Pb2TiNbO6 (P4/mmm); HSE06 hybrid DFT (remark: without LO-TO splitting); highest optical phonon frequency at Γ: 610 cm-1
Tl3TaS4 (I-43m); HSE06 hybrid DFT; computed bandgap energy: 3.29 eV [measured: optical gap 2.6 eV (optical transmittance edge)]
Ta2NbTiS8 (Pmm2); r²SCAN+D3(BJ); formation energy from the elements: -1.32 eV/atom
In2C3N6 (C2/m), -1.5% uniaxial strain along [100]; GGA-PBEsol (remark: without LO-TO splitting); highest optical phonon frequency at Γ: 2102 cm-1